Simulation summary

cubic AlLa2Mg in No. 225, (110) surface, film thickness 13.5 Å | PBEsol | surface energy per unit area: 1.0 J/m2
orthorhombic Al2CoHf in No. 63, (001) surface, film thickness 13.2 Å | HSE06 (remark: doubtful: it includes the strain energy of another functional's geometry) | surface energy per unit area: 2.2 J/m2
tetragonal CuNpOP in No. 129, (100) surface, film thickness 3.7 Å | optPBE-vdW (remark: doubtful: it includes the strain energy of another functional's geometry) | surface energy per unit area: 1.3 J/m2
Ag2Cu7Al3 in Imm2, (010) surface, 5.5 Å film | HSE06 (remark: doubtful: it includes the strain energy of another functional's geometry) | surface energy per unit area: 1.6 J/m2
hexagonal FeGeTa in No. 186, (11-20) surface, film thickness 4.1 Å | PET-OMat-S (machine-learned potential) | surface energy per unit area: 1.7 J/m2
tetragonal Ti2W in No. 139, (110) surface, film thickness 13.5 Å | r2SCAN+SOC | surface energy per unit area: 2.3 J/m2
tetragonal As2BaCuMg in No. 119, (100) surface, film thickness 6.3 Å | PBEsol | surface energy per unit area: 0.9 J/m2
Au5Sn4 in I4/m, (101) surface, 11.3 Å film | WC (remark: doubtful: it includes the strain energy of another functional's geometry) | surface energy per unit area: 0.6 J/m2
tetragonal AuCs2CuI6 in No. 139, (100) surface, film thickness 4.0 Å | HSE06 | surface energy per unit area: 0.1 J/m2
NaBGeO4 in I-4, (100) surface, 9.6 Å film | SevenNet-0 (machine-learned potential) | surface energy per unit area: 1.3 J/m2
monoclinic C5Ti3V2 in No. 12, (010) surface, film thickness 8.4 Å | r2SCAN+rVV10 | surface energy per unit area: 1.8 J/m2
orthorhombic Ag2GeTe3 in No. 36, (010) surface, film thickness 7.6 Å | r2SCAN+D3(BJ)-ATM | surface energy per unit area: 0.2 J/m2
orthorhombic GaTi2 in No. 63, (001) surface, film thickness 6.8 Å | HSE06 (remark: doubtful: it includes the strain energy of another functional's geometry) | surface energy per unit area: 2.1 J/m2
Cs5H4Br in C2/m, (010) surface, 9.1 Å film | HSE06 | surface energy per unit area: 0.2 J/m2
monoclinic BiFeO6Pb2 in No. 12, (010) surface, film thickness 8.5 Å | r2SCAN+rVV10 (remark: not the ground state; doubtful: it includes the strain energy of another functional's geometry) | surface energy per unit area: 0.9 J/m2
Pt3B2 in R-3c, (10-10) surface, 6.8 Å film | HSE06 (remark: doubtful: it includes the strain energy of another functional's geometry) | surface energy per unit area: 1.9 J/m2
tetragonal GeTi2 in No. 140, (101) surface, film thickness 11.7 Å | HISS (remark: doubtful: it includes the strain energy of another functional's geometry) | surface energy per unit area: 2.1 J/m2
TiPtAuCu in I-4m2, (100) surface, 11.7 Å film | EAM (force field) | surface energy per unit area: 1.6 J/m2
monoclinic Nb4Ti in No. 12, (100) surface, film thickness 6.7 Å | r2SCAN | surface energy per unit area: 2.5 J/m2
MgZn2 in C2/c, (001) surface, 7.2 Å film | r2SCAN | surface energy per unit area: 0.5 J/m2
tetragonal CoO6OsSr2, (100) surface, film thickness 5.5 Å | PBEsol+SOC (remark: doubtful: it includes the strain energy of another functional's geometry) | surface energy per unit area: 1.0 J/m2
Hf3NbCN2 in I4mm, (100) surface, 6.7 Å film | MACE-MPA-0 (machine-learned potential) | surface energy per unit area: 1.7 J/m2
trigonal AsCSb2Zr4 in No. 164, (11-20) surface, film thickness 9.0 Å | PET-OMAD-S (machine-learned potential) | surface energy per unit area: 1.6 J/m2
monoclinic MnNaO4Rb2 in No. 11, (010) surface, film thickness 11.9 Å | r2SCAN+rVV10 (remark: doubtful: it includes the strain energy of another functional's geometry) | surface energy per unit area: 0.5 J/m2